DFT results

Calculations on the (110) surface of V [Im-3m] (4.2 Å film) with PBEsol yield an electronic density of states near the Fermi level (within about 0.2 eV) of 1.729 states/eV per atom.
With PBE, we obtain for YAlTaNbO8 [P2] an average volume per atom of 11.8 Å^3/atom.